First-principles data

Calculations on ordered PbTe0.25Se0.75 (Pm-3m) with PBE yield an energy of mixing from PbTe and PbSe in the Fm-3m structure of 25.38 meV/atom.